DFT results

Compound	System	Functional	Remark	Average O-Ta bond length to the surface [angstrom]	Mean Bader charge summed over the atoms of a molecule's largest adsorbed fragment [e]	Inhibitor-induced change in the dipole moment of the cell, relative to the uninhibited surface, positive if its positive end points away from the surface [e Å]
OH-terminated amorphous Ta2O5 (4.7 OH nm⁻²)	inhibitor layer of ethanol (bound by EtOH + OH* → C2H5O* + H2O), 1.27 nm² supercell, coverage of 0.8 molecules/nm²	r2SCAN+rVV10	one patch of a glass that a learned potential made; the slab has a lower form	1.86	-0.52	0.02